{"formula": "wolframite-type ScTaO4", "case": "scandium-site selenium, 1 in 4", "xc": "DFT-r2SCAN", "lattice constant a [Å]": 4.855, "lattice constant b [Å]": 5.729, "lattice constant c [Å]": 5.174, "mean distance from the doped site to its 6 nearest neighbours [Å]": 2.256, "change in volume per atom [%]": 2.760}
{"formula": "AgGaSeTe", "sg": "#24", "xc": "DFT-r2SCAN", "lattice constant a [Å]": 6.103, "lattice constant b [Å]": 6.313, "lattice constant c [Å]": 11.50}
{"formula": "Sc5Al3N8", "sg": "#99", "xc": "DFT-r2SCAN", "lattice constant a [Å]": 4.392, "lattice constant c [Å]": 8.592}
{"formula": "FeRhCo2", "sg": "#119", "case": "rhodium-site nickel, 1 in 8", "xc": "DFT-r2SCAN", "lattice constant a [Å]": 3.640, "lattice constant c [Å]": 7.242, "mean distance from the doped site to its 12 nearest neighbours [Å]": 2.521, "change in volume per atom [%]": -1.227}
{"formula": "Y2C2Se", "sg": "#2", "case": "carbon-site boron (site 2 of 2), 1 in 12", "xc": "DFT-PBEsol", "lattice constant a [Å]": 3.972, "lattice constant b [Å]": 6.803, "lattice constant c [Å]": 7.025, "mean distance from the doped site to its nearest neighbour [Å]": 1.399, "change in volume per atom [%]": 0.687}
{"formula": "CuCr4AlSe8", "sg": "#216", "case": "selenium-site iodine (next to 3 Cr and 1 Cu), 12.5% I", "xc": "DFT-r2SCAN", "lattice constant a [Å]": 10.65, "mean distance from the doped site to its 4 nearest neighbours [Å]": 2.743, "change in volume per atom [%]": 4.737}
{"formula": "AlAs", "case": "aluminum-site lithium, 1 in 16", "xc": "DFT-r2SCAN", "lattice constant a [Å]": 5.685, "mean distance from the doped site to its 4 nearest neighbours [Å]": 2.519, "change in volume per atom [%]": 0.365}
{"formula": "FrNa2P", "sg": "#59", "xc": "DFT-r2SCAN", "lattice constant a [Å]": 4.977, "lattice constant b [Å]": 7.056, "lattice constant c [Å]": 7.471}
{"formula": "CsYZnSe3", "sg": "Cmcm", "case": "Sb substituting for Se (4-fold site), 1 in 18", "xc": "DFT-r2SCAN", "lattice constant a [Å]": 4.173, "lattice constant b [Å]": 16.31, "lattice constant c [Å]": 10.96, "mean distance from the doped site to its 4 nearest neighbours [Å]": 2.864, "change in volume per atom [%]": 1.696}
{"formula": "In3Ga3N5As", "sg": "#8", "case": "nitrogen-site carbon (site 4 of 5), 1 in 15", "xc": "DFT-r2SCAN", "lattice constant a [Å]": 13.16, "lattice constant b [Å]": 3.405, "lattice constant c [Å]": 8.429, "mean distance from the doped site to its 4 nearest neighbours [Å]": 2.113, "change in volume per atom [%]": -0.368}
{"formula": "Ti3CrRu4", "sg": "#123", "xc": "DFT-r2SCAN", "lattice constant a [Å]": 3.057, "lattice constant c [Å]": 12.14, "density [g/cm³]": 8.781, "mean distance to the nearest neighbour [Å]": 2.636, "shortest distance between two atoms [Å]": 2.628}
{"formula": "Tl3NbS4", "sg": "#217", "xc": "DFT-r2SCAN", "lattice constant a [Å]": 7.731}